DFT results

Within RPBE, Cu diffusion along the coincidence interface of Rh(111) with Ti-terminated TiN(111) (matched at 16:13 surface cells, rotated by 13.9°, TiN strained by -0.4% and -0.4%) (remark: the same calculation in r2SCAN missed its lab check; an idealized interface; metastable, as the host can rebuild around the defect) is found to have an energy of the Cu_Rh–v_Rh pair above the most favourable Cu configuration there of 1.32 eV.